DFT results

Crystal; Space group; System; lab value; Method; Remark; Result
Sb2SeTe2; -; atomically thin sheet; -; DFT-LDA; -; calculated electronic band gap 0.64 eV
EuLaP2O8; I-4m2; under biaxial strain of +1% in the (110) plane; -; PET-OMat-S (machine-learned potential); -; volume per atom 13.8 Å³ per atom
ordered W0.25Mo0.75N; P63mc; under 7.5 GPa; -; DFT (PBEsol); -; calculated electronic band gap 0.00 eV
Na3As-type Na3Sb; -; under 2 GPa; -; r2SCAN meta-GGA; -; volume strain εV -7.694 %
tetragonal TiBaO3; -; -; band gap = 3.3 eV (perovskite, approximate); GW (G₀W₀@LDA); -; calculated electronic band gap 3.35 eV
CSn2N4; Pm; -; -; PET-MAD-S 1.6 (machine-learned potential); without LO-TO splitting; highest Γ-point phonon frequency 1302 cm^-1
SnPbCs2I6; P4/mmm; -; -; PET-MAD-S 1.6 (machine-learned potential); -; volume per atom 49.7 Å³ per atom
MnLaSi; P4/nmm; NM calculation; -; DFT (PBE); doubtful: it includes the strain energy of another functional's geometry; energy relative to the FM-initialized state 167.0 meV per Mn atom